Computed values

Crystal; Symmetry; Functional; Debye temperature derived from elastic moduli [K]
Sr4CdCuP2As2; Pm; PBEsol; 167.2
SrPbTi2O6; Pmm2; PBEsol; 473.5
Al3BN2P2; P-4m2; LDA; 819.8
ordered NaLaS0.5Se1.5; P3m1; PBEsol; 205.8